{"compound": "NbS2", "space_group": "P-3m1", "method": "GFN1-xTB (tight binding)", "electronic density of states near the Fermi level (within about 0.2 eV) [states/eV per atom]": 1.101, "⟨vF⟩ [10⁵ m/s]": 2.107, "Voigt–Reuss–Hill shear modulus [GPa]": 30.71, "modulus of elasticity (Hill average) [GPa]": 81.67, "elastic stiffness constant C11 [GPa]": 119.0, "elastic stiffness constant C12 [GPa]": 41.18}
{"compound": "Ni2Cu3Al3", "space_group": "P-6m2", "method": "DFT-PBE", "electronic density of states near the Fermi level (within about 0.2 eV) [states/eV per atom]": 0.489}